| Compound | Case | Functional | Remark | Result |
|---|---|---|---|---|
| tetragonal (P42/nmc) ZrO<sub>2</sub>:Lu with Lu at a cation-site fraction of 6.25% and compensating V_O at an O-site fraction of 1.56% | Zr<sub>30</sub>Lu<sub>2</sub>O<sub>63</sub> SQS supercell, one configuration, matched to the polar phase's (111) plane at +2% biaxial strain, own lowest-energy orientation | DFT-LDA | the same calculation in r2SCAN+rVV10 missed its lab check | tr(ε^S)/3 (static, relative) 43.2; static permittivity normal to the film at fixed strain, with its fourfold axis at about 55° to the film's normal 27.2; smallest principal component of the clamped static dielectric tensor 20.9; intermediate principal static dielectric constant at constant strain 34.6; largest principal static dielectric constant at fixed strain 74.1 |
| interfacial C at coincident Mo(110)/Ru(0001) | one impurity atom per 1.05 nm², near-coincidence match of 15:16 surface cells, in-plane rotation 24.7°, misfit accommodated by straining the ruthenium 3% and 0.9% | r2SCAN meta-GGA | not checked against measurements; an idealized interface, with no sites tried inside the Ru | lowest segregation energy, referenced to an interstitial site in bulk Mo (negative values favour segregation) -1.24 eV |
| nitrogen incorporated in place of oxygen in an amorphous Ga-Zn-O network (Ga-to-Zn ratio of 5 to 1) | at the oxygen site whose three bonds to gallium measured 1.82, 1.84 and 1.95 Å before defect formation | HSE06 (relaxed in HSE06) | a learned potential made the glass; not checked against measurements, and a related check on crystals missed; one site in one model; may include the glass's own relaxation | transition level ε(0/−1) measured down from the CBM 1.22 eV; transition level ε(0/−1) measured from the VBM 2.18 eV |
| perovskite CaTiO3 | (001) film at +3% biaxial strain, space group Pmn21, pseudocubic axes a ≤ b | r2SCAN+rVV10 | this method missed its lab check; the cell is polar, so this may be a frozen ferroelectric's response; r2SCAN+rVV10 missed a lab check of how strain shifts anatase's soft mode | ω<sub>soft</sub> (E ∥ a) 132 cm-1; soft-mode frequency (E ∥ b) 132 cm-1; frequency of the soft mode polarized along c 157 cm-1; fractional soft-mode contribution to ε<sub>ion</sub> along a 0.11; b-axis soft-mode contribution normalized to the b-axis ionic dielectric constant 0.11; Δε<sub>soft</sub>/ε<sub>ion</sub> along c 0.15 |